Calculated properties

Y7Te (space group Cmcm) was studied in r2SCAN, where its volume per atom equals 31.8 Å^3/atom.
Within HSE06, Cs2LiPuF6 (space group Fm-3m) is found to have a calculated band gap Eg of 4.07 eV.